DFT results

solution-phase reaction H2O + SiF(OH)2(NHSiH3) → SiH3(NH2) + SiF(OH)3 (solvent: water), pure water as a continuum only, non-dissociated solutes at 1 mol/L / LC-ωPBE-D3(BJ)/SMD//B3LYP-D4 (remark: checked against only a few measurements) / G(products) − G(reactants) at 25 °C: -32.1 kJ mol⁻¹
single F-for-O substitution in an amorphous oxide with cation composition In:Ga:Zn = 1:1:2, at an O site originally bonded to In at 2.04 Å, Zn at 2.07 Å, Zn at 2.10 Å, In at 2.17 Å, Fermi level at the conduction band minimum, against ½F2 and ½O2 / HSE06 (relaxed in HSE06) (remark: a learned potential made the glass; not checked against measurements; one site in one model) / E^f (q = +1): -0.79 eV / E^f (q = -1): -0.58 eV
*AlH(CH2CHCH2) → *Al(CH2CHCH2) + *H on the Al/Rh-terminated RhAl(110) facet / harmonic transition-state theory on RPBE//rev-vdW-DF2 / log10 of the forward rate constant in s⁻¹ at 200 °C: 12.8 / log10 of the forward rate constant in s⁻¹ at 300 °C: 12.9 / log10 of the forward rate constant in s⁻¹ at 400 °C: 12.9 / common logarithm of the rate constant of the back reaction in s⁻¹ per site, at 300 °C and unit coverages: 12.4
one H atom on free-standing pristine hexagonal bilayer SiO2, at its deepest site / rev-vdW-DF2 on r2SCAN+rVV10 geometries / total magnetic moment: 1 μB
WO2/W(110) / RPBE//rev-vdW-DF2 (remark: the same calculation in rev-vdW-DF2 missed its lab check on binding energies) / adsorption free energy in the harmonic approximation at 200 °C and 10 Pa: -3.93 eV / adsorption free energy in the harmonic approximation at 300 °C and 10 Pa: -3.65 eV / adsorption free energy in the harmonic approximation at 400 °C and 10 Pa: -3.37 eV
densified SiO2 glass, one He atom, at one cell's limiting aperture, a ring window of 10 Si and 10 O atoms, centered 1.9 Å from the closest atom of the undeformed glass, nearest contact He–O 2.16 Å / r2SCAN+rVV10 (remark: not checked against measurements; the glass is a bond-switching model) / permeation barrier (highest point on the lowest-barrier path through the glass, relative to the free gas): 0.49 eV / ETS − E_min for diffusion (TS: highest point of the easiest path through the glass, min: lowest-energy site): 0.52 eV / zero-point vibrational energy correction to the permeation barrier height: 0.05 eV
tetragonal YPt2Si2 [I4/mmm], r2SCAN-relaxed structure / PBEsol + Boltzmann transport with a constant mean free path (remark: the same calculation in r2SCAN missed its lab check) / 295 K ordinary Hall coeff. (low field, B along a, − for electrons, + for holes): 1.54 ×10⁻¹⁰ m³/C / RH (ordinary, B → 0, B ∥ c, T = 295 K, negative if electron-like): 0.047 ×10⁻¹⁰ m³/C / orientation-averaged normal Hall coefficient at 295 K (low field, negative for n-type conduction): 1.04 ×10⁻¹⁰ m³/C
*CCN → *C2 + *N on Al3Ti(110) (Al-terminated) / harmonic transition-state theory on r2SCAN+rVV10//rev-vdW-DF2 (remark: the same calculation in rev-vdW-DF2 missed its lab check on barriers) / log10 of the forward rate constant in s⁻¹ at 200 °C: -5.2 / log10 of the forward rate constant in s⁻¹ at 300 °C: -2.0 / log10 of the forward rate constant in s⁻¹ at 400 °C: 0.3 / common logarithm of the rate constant of the back reaction in s⁻¹ per site, at 300 °C and unit coverages: 0.2
gaseous Cr(PF3)3⁻, sextet, anion of: tris(trifluorophosphine)chromium / ωB97X-D3(BJ) (remark: a ground state's spin is unsure) / zero-point energy EZP: 0.812 eV
Σ85 (760)[001] symmetric tilt grain boundary in fcc Rh / RPBE (remark: not checked against measurements; a lower structure may exist; may depend on the cell's size) / work of separation: 3.53 J m-2
Si-N cleavage reaction in the SiN_x wet etch by aqueous H3PO4 (model cluster Si(OH)3-NH2), 2 additional explicit water molecules, 1 M etchant, associative mechanism / r2SCAN-D4/SMD//B3LYP-D4 (remark: this method missed its lab check; the change with temperature is unreliable; ωB97M-V's Si-N barriers are far below those from measured etch rates) / decadic logarithm of the Eyring–Polanyi rate per bond in s⁻¹ at 80 °C with etchant at 1 mol dm⁻³: 8.9 / decadic logarithm of the Eyring–Polanyi rate per bond in s⁻¹ at 160 °C with etchant at 1 mol dm⁻³: 9.8
solution-phase reaction H2O + GeHF2(SiH3) → GeHF2(OH) + SiH4 (solvent: water), pure water as a continuum only, non-dissociated solutes at 1 mol/L / PBE0-D3(BJ)/SMD//B3LYP-D4 (remark: checked against only a few measurements) / G(products) − G(reactants) at 25 °C: -20.8 kJ mol⁻¹
first transition state in the aqueous cleavage of the Si-O bond of Si(NH2)2(OH)-OSiH3 (a cluster model of silicon oxynitride) by water, 3 further explicit waters, in pure water, associative path; at this point: Si-O forms and 2 H transfers / ωB97M-V/SMD//B3LYP-D4 / Si-O Wiberg bond order (bond to the leaving group): 0.68 / IAO charge on the central Si atom: 1.80 e / leaving O atom charge (IAO): -1.02 e / bond order (Wiberg) of the nascent Si–O bond: 0.36
gas-phase reaction Ge(nBu)Cl3 → GeHCl3 + C4H8, C4H8: 1-butene / ωB97M-V//PBE0-D3(BJ) (remark: not checked against measurements) / one-step activation enthalpy at 298 K: 322.1 kJ mol⁻¹ / single-step barrier height in Gibbs free energy at 298 K and 1 bar: 325 kJ mol⁻¹ / single-step barrier height in Gibbs free energy at 500 K and 1 bar: 326 kJ mol⁻¹ / single-step barrier height in Gibbs free energy at 700 K and 1 bar: 326 kJ mol⁻¹
gaseous Zr(NMe2)4(CO) / PBE0-D3(BJ) / minimum Zr-N distance from the central atom to a ligand: 2.059 Å / maximum Zr-N distance between the central atom and its ligands: 2.072 Å / interatomic distance between the central zirconium atom and the carbon atom of the ligand: 2.590 Å / intrinsic atomic orbital charge on the central Zr: 1.33 e / atoms-in-molecules (AIM) charge of the central Zr atom: 2.41 e
gas-phase reaction SiCl3OC(CH3)(CHC(CH3)(O)) → SiCl3OC(CH3)(CHCO) + CH3 / PBE0-D3(BJ) (remark: not checked against measurements) / molar reaction enthalpy at 298 K: 369.8 kJ mol⁻¹ / molar reaction entropy at 298 K, 1 bar: 190 J/(mol K)
*CH3CH2CH2CH → *CH3CH2CH2C + *H on the N/Ti-terminated TiN(100) facet / rev-vdW-DF2 (remark: this method missed its lab check) / barrier height from the adsorbed reactant to the transition state: 1.10 eV
an adatom of Li on free-standing monolayer 1T-PtSe2 / HSE06 (remark: such values missed their lab check) / E(+1/0) - E_VBM: 1.35 eV / E_CBM - E(+1/0): 0.63 eV / (+1/0) charge transition level relative to the vacuum level: -4.78 eV / E(0/−1) - E_VBM: 1.85 eV / E_CBM - E(0/−1): 0.13 eV / (0/-1) charge transition level relative to the vacuum level: -4.29 eV
SiH2CH3_ad → SiHCH3_ad + H_ad on the (010) facet of ScSi terminated by both Sc and Si (axis lengths c < a < b) / optB88-vdW//rev-vdW-DF2 (remark: the same calculation in rev-vdW-DF2 missed its lab check; the program warned about an electronic state) / barrier height from the adsorbed reactant to the transition state: 0.37 eV
wurtzite Al0.75Sc0.25N with In on 16.7% of the cation sites, stress-free, one quasi-random Al28Sc12In8N48 cell, single domain / LDA (remark: not checked against measurements) / e33: 2.07 C/m2 / e31: -0.71 C/m2 / e15: -0.34 C/m2 / e31,f: -1.83 C/m2
Ruddlesden-Popper phase Sr2TiO4 with 1 La-for-Sr and 1 Sc-for-Ti substitutions per 4 formula units, most stable of the configurations tested, unstressed, P1 space group / r2SCAN+rVV10 (remark: not checked against measurements) / effective CN of La atoms: 7.1 / greatest distance of any La atom from its ideal site: 0.15 Å / average length of the bonds to titanium: 1.951 Å / shortest Ti bond length: 1.897 Å / effective CN of Ti atoms: 5.8 / greatest distance of any Ti atom from its ideal site: 0.07 Å
TiCl4 adsorbed at the bare (110) facet of IrO2, molecular adsorption, coverage 0.83 nm⁻² / vdW-DF2 (remark: partly dissociated, with a bond stretched by over 18%; the thin slab distorts; at best metastable, as a reacted form is lower in r2SCAN+rVV10) / shortest adsorbate–surface Ti–Ir distance: 2.56 Å
SbOF2⁺ + F + 2e⁻ channel in electron ionization of gaseous SbOF3 / CCSD(T)//ωB97X-D3(BJ) (remark: not checked against measurements; a ground state's spin is unsure) / thermochemical threshold Eth(0 K): 15.14 eV
bare Ir(111), Cl atom (in Cl2In; bonded to In, and to Ir of the surface) of reacted InCl3 (split into Cl2In (on Ir) and Cl (on Ir)), coverage 0.98 per nm² / r2SCAN ΔSCF on r2SCAN+rVV10 geometries (remark: its lab check passed, but had no case like this; other products may be lower) / chlorine 2p3/2 electron binding energy below the Fermi level after calibration against a single experimental peak: 197.69 eV